Simulation summary

- Ir36Ta24N40 (amorphous), melt-and-quench method: LDA on PBEsol geometries (remark: some light atoms bonded to each other; its elements have begun to separate, so it may depend on the cell's size; not fully relaxed; a learned potential made the glass) DOS at the Fermi level 0.45 states/(eV atom)
- amorphous gallium-zinc oxide (1:5 Ga:Zn), Zn atom (with a share of the trapped electrons; neighbours O at 1.97, 2.00 and 2.00 Å; nearest metal Zn at 2.35 Å; 4.81 Å from the defect) at interstitial H (charge -1; as a hydroxyl; nearest metals Zn at 2.4 Å, Zn at 2.5 Å, Zn at 2.6 Å, Zn at 2.6 Å and Zn at 2.8 Å): r2SCAN (remark: such values missed their lab check; a learned potential made the glass; it may ionize in a larger cell; metals trap two of the electrons, and in HSE06 such forms are almost never as stable as charge +1; includes a lasting rearrangement of the glass) QCC C_Q for Zn-67 5.8 MHz, quadrupolar asymmetry parameter η_Q 0.43
- dissociation of adsorbed CF3 into adsorbed CF2 and F on Pt(111): harmonic transition-state theory on RPBE//rev-vdW-DF2 log10 k_fwd (s⁻¹) at 200 °C 3.2, log10 k_fwd (s⁻¹) at 300 °C 4.9, log10 k_fwd (s⁻¹) at 400 °C 6.1, base-10 logarithm of the per-site reverse rate constant in s⁻¹ at 300 °C and unit coverages 11.1
- cleavage of the Si–Si bond in the Si cluster model SiF3-SiH2SiH3 by aqueous F⁻, associative attack at 1 molar etchant, with 3 more water molecules included explicitly: DLPNO-CCSD(T)/CBS//B3LYP-D4 plus ωB97M-V/SMD solvation (remark: this method missed its lab check) overall free-energy barrier ΔG‡ (25 °C, largest climb from the reactants or any earlier minimum) 75.9 kJ/mol, common logarithm of the transition-state theory (TST) rate per bond per second in 1 molar etchant at 25 °C -0.5
- Aurivillius-phase SrBi2Ta2O9 (Cmc21), Cu on Bi's site: HSE06 (remark: less sure for a partly filled d or f shell; a charge may not be stable; the host's gap is unsure; this method missed its lab check) charge-state transition level (-/2-) referenced to the VBM 3.26 eV, charge-state transition level (-/2-) under the CBM 0.50 eV
- reaction Sc(Me-amd)Cp2* → Sc(CH3NC(CH3)NCH2)Cp2* + H* on Al/Sc-terminated Al3Sc(111) precovered with 6.9 CH3 per nm², 2.03 nm² cell, Me-amd: N,N'-dimethylacetamidinate: rev-vdW-DF2 (remark: this method missed its lab check on clean surfaces' barriers) reaction barrier measured from the adsorbed reactant 1.76 eV, apparent activation energy relative to the gas-phase reactant 1.08 eV
- amorphous SiO2 slab bearing 4.1 OH per square nanometer of surface, band of the bend of OH bonded to Si (mixed with the Si-O stretch of OH bonded to Si; motion of the slab's own bonds; the 3rd highest in wavenumber of 3 such; 2 modes per cell) at the reacting site before the step O-H* + SiMe3(OMe) → O-SiMe2(OMe)* + CH4, 1.5 nm² supercell: PBEsol (remark: not checked against measurements; one small patch, and a learned potential made the glass; rough, from few k-points) infrared band strength per cell, summed over the two in-plane axes 960 km/mol
- pristine (101) face of TiO2 in the anatase structure, ordered monolayer of the thiol C6HF5S (R-SH → RS* + H*, R = pentafluorophenyl, H* on a surface anion), packing density 2.07 molecules/nm², 2 per supercell: rev-vdW-DF2 (remark: not checked against measurements) per-molecule reaction energy ΔE_r (from the uncoated surface and gaseous reactant, ΔE_r < 0 favorable) -1.00 eV, area-normalized reaction energy with respect to the uncoated substrate and the vapor (negative values favorable) -2.1 eV/nm²
- bixbyite Y2O3, Sb substituting for Y (Sb_Y), 6-coordinate Y site, mean Y–O bond length 2.28 Å, spin-only moments 0 μB (charge 0) and 1 μB (charge -1), charge -1 in a higher-lying local minimum: HISS (remark: one charge is never the lowest (negative U); from an extrapolated curve; such values missed their lab check) energy released on relaxing charge state -1 from the equilibrium geometry of charge state 0 to its own 2.09 eV, Huang–Rhys factor for lattice relaxation after the charge-state change 0 → -1, evaluated in charge state -1 88
- the reaction cyclo[CH2CH2CH2CH2CH2CH2CH2CH]* → cyclo[CH2CH2CH2CH2CH2CH2CHCH]* + H* on Al/Cu-terminated θ-CuAl2(101): RPBE//rev-vdW-DF2 reaction barrier measured from the adsorbed reactant 1.09 eV
- cubic RhAl (#221), Mn diffusion by exchange with a vacancy, substitutional on the Rh site, paired with a Rh vacancy, chemical potentials limited by the elemental phases or spontaneous vacancy formation, competing compounds neglected: RPBE on r2SCAN geometries (remark: the same calculation in r2SCAN missed its lab check; an upper bound; diffusion in real samples may be far faster) diffusion activation energy at the equilibrium vacancy concentration under Rh-rich conditions 4.68 eV, diffusion activation energy at the equilibrium vacancy concentration under Al-rich conditions 3.10 eV
- gaseous AuC10H17N2 in the saturated vapor over solid Au2(C10H17N2)2 (C10H17N2 has SMILES CC1(C)CC2CC(C)(C)[N-]C2=N1), molecular crystal, space group Pbca, 4 formula units per primitive cell: r2SCAN-D4//rev-vdW-DF2 (remark: the same calculation in rev-vdW-DF2 missed its lab check on differences between like compounds; melting and decomposition are ignored; this method overstates metal-organics' vapor pressures, on average over tenfold) mole fraction at T(P_vap = 1 Torr) 8.7e-21
- chlorinated (-111) facet of m-HfO2 carrying 9.2 Cl per square nanometre, reaction Hf* + 4 Cl* + 2 iPrOH(g) → Hf vacancy + HfCl2(OiPr)2(g) + 2 HCl(g) at a top Hf atom (originally bonded to 4 O and 3 Cl), surface unit cell of 1.31 nm²: ωB97M-V//r2SCAN+rVV10 (remark: r2SCAN+rVV10 missed its lab check on which materials etch; includes the strain of a crowded layer; may include a rearrangement of the surface) ΔE_overall per atom removed 1.88 eV
- amorphous indium-gallium oxide (1:1 In:Ga), O atom (bonded to 3 Ga at 1.84 to 1.98 Å), quenched sample no. 7, free of defects: r2SCAN (remark: such values missed their lab check; a learned potential made the glass) ¹⁷O NMR quadrupolar coupling parameter C_Q 4.48 MHz, quadrupolar asymmetry parameter η_Q 0.66
- Si0.5Ge0.5(100)-(2×1), with one Cl on each dimer atom, recoil ejection of GeCl from the surface, kick along the outward normal to the group GeCl as a whole, which has 3 Ge-Si bonds to the surface and whose Ge lies 2.09 Å below the highest atom, 1.22 nm² cell at 0 K, one trajectory after a recoil of 7.903 eV: r2SCAN molecular dynamics potential energy gained by the system at time 14.89 fs 0.88 eV, potential energy gained by the system at time 30.23 fs 2.46 eV, potential energy gained by the system at time 47.64 fs 3.91 eV, potential energy gained by the system at time 72.06 fs 4.68 eV, potential energy gained by the system at time 95.91 fs 5.03 eV, potential energy gained by the system at time 127.71 fs 5.52 eV
- cubic Sc2O3, O vacancy (V_O), net magnetization 0 μB (q = +2), 1 μB (q = +1): DD-r2SCAN (remark: such values missed their lab check) emission linewidth at 0 K for electron capture by the +2 charge state 0.58 eV, emission FWHM at 0 K for hole capture in charge state +1 0.59 eV
- hexagonal GaN, Si–F defect pair (Si_Ga–F_i), charge 0, Cs symmetry, local vibrational mode: the 6th highest of 10 found about its light atoms, shared by the defect's F and Si, in a phonon gap: r2SCAN (remark: further local modes may be missing) fractional contribution of the defect's fluorine atom to the kinetic energy of the mode 0.37, fractional contribution of the defect's silicon atom to the kinetic energy of the mode 0.17, modal KE fraction (N neighbour, 1.84 Å from defect Si) 0.09, modal KE fraction (N neighbour, 1.85 Å from defect Si) 0.08, KE(N)/KE(mode) for N at 1.83 Å from defect Si (higher ratio of 2 such atoms) 0.05, fractional contribution to the mode's kinetic energy from the smaller contributor of 2 nitrogen atoms 1.83 Å from the defect's silicon 0.04
- amorphous In-Ga-Zn oxide (In:Ga:Zn = 1:1:4), In atom (bonded to 5 O; to 6 O without the defect; 3.86 Å from the defect) at an O vacancy holding one H (charge -1; as H on metal; the missing O was bonded to 1 In and 2 Zn; nearest metals Zn at 1.6 Å, Zn at 1.8 Å, In at 1.8 Å, Zn at 2.8 Å and In at 2.9 Å): HSE06 on r2SCAN geometries (remark: such values missed their lab check, which had only other elements; a learned potential made the glass; metals trap two of the electrons, and in HSE06 such forms are almost never as stable as charge +1) ¹¹⁵In C_Q 176 MHz
- TaC (Fm-3m), free-standing 1.04 nm diameter [110] nanowire, 24 atoms per repeat, as Ta12C12: r2SCAN (remark: another spin state competes) N(E_F) 0.320 states/(eV atom)
- post-reaction complex of the ligand exchange InHCl2 + AlH3 → InH2Cl + AlH2Cl in the gas phase, multiplicity = 1: PBE0-D3(BJ)//ωB97X-D3(BJ) (remark: not checked against measurements) enthalpy relative to the separated reactants at 298 K -196.8 kJ/mol
- bilayer of GaSe-type Ga2SSe (Se-Ga-Ga-S from the bottom) on SnS2 in AbC AbbA stacking, atomic planes listed from the bottom, A/B/C for anions, layers strained to share one in-plane unit cell: optB86b-vdW (remark: not checked against measurements) calculated energy gap 0.7 eV
- gaseous CoOBr2, name: dibromooxocobalt: binary-encounter-Bethe (BEB) theory on G0W0 levels//ωB97X-D3(BJ) (remark: not checked against measurements) 12 eV total electron ionisation (EI) cross-section 0.347 Å², 15 eV total electron ionisation (EI) cross-section 2.09 Å², 20 eV total electron ionisation (EI) cross-section 4.91 Å², 30 eV total electron ionisation (EI) cross-section 8.56 Å², 50 eV total electron ionisation (EI) cross-section 11.6 Å², 70 eV total electron ionisation (EI) cross-section 12.3 Å²
- amorphous 1:3:2 indium-gallium-zinc oxide, O atom (neighbours Ga at 1.92 Å (which has 4 O), Ga at 1.97 Å (4 O), In at 2.18 Å (5 O); 2.51 Å from the defect) at an O vacancy (charge +2; the missing O was bonded to 1 In and 2 Ga; nearest metals Ga at 2.3 Å, In at 2.3 Å, Ga at 2.8 Å, Ga at 3.2 Å and Ga at 3.2 Å), broadening width 1 eV, energies corrected to reproduce the experimental peak in ZnO: r2SCAN with a full core hole (remark: such values missed their lab check; a learned potential made the glass) oxygen K-edge XAS onset (0.25 Mb cross-section threshold) 531.73 eV, O K-edge XAS centroid (528–548 eV) 538.59 eV, position of the 1st of 5 absorption peaks at the O K edge 533.1 eV, energy of the 2nd of 5 maxima in the oxygen K-edge X-ray absorption spectrum 535.1 eV, energy of the 3rd of 5 peaks in the O K-edge XAS spectrum 537.0 eV, location of the 4th of 5 maxima in the O K-edge absorption cross-section 540.1 eV
- wurtzite AlN (#186), Y–N defect pair (Y_Al–N_i), charge +1, spin 1, about C1 symmetry, nucleus: Y with 6 N at 2.14 to 2.64 Å, part of the defect, 2.31 Å from the atom with the most spin: PBEsol on HSE06 geometries N↑ − N↓ in the atom's Voronoi cell 0.058 electrons